{"compound": "PrGaTeO6", "space_group": "P-31c", "method": "DFT (r2SCAN)", "cell volume per atom [Å³/atom]": 13.2}